Calculated properties

WC predicts that the 2H-silicon carbide (11-20) surface (P63mc, No. 186) (H-capped slab of thickness 7.7 Å) (remark: doubtful: it includes the strain energy of another functional's geometry) has an E_surf with the bulk solid and H2 molecules as reference states of -0.040 J/m².
LDA predicts that the ST12 germanium (001) surface (H-capped slab of thickness 7.0 Å) (remark: doubtful: it includes the strain energy of another functional's geometry) has an E_surf with the bulk solid and H2 molecules as reference states of 0.207 J/m².
PBE gives the 2H-SiGe (10-10) surface (H-capped slab of thickness 6.8 Å) (remark: doubtful: it includes the strain energy of another functional's geometry) an E_surf with the bulk solid and H2 molecules as reference states of 0.213 J/m².